Computed values

orthorhombic IrNiSi₂ [Pmn2₁, #31] | MACE-MPA-0 (machine-learned potential) | Voigt–Reuss–Hill shear modulus: 86.69 GPa | Young's modulus E in the Hill approximation: 225.9 GPa | Voigt-Reuss-Hill Poisson ratio ν_VRH: 0.303 | longitudinal wave speed c_L in a polycrystal: 5.688 km s⁻¹ | transverse elastic wave velocity in the polycrystal: 3.023 km s⁻¹ | Debye temperature derived from elastic moduli: 423.0 K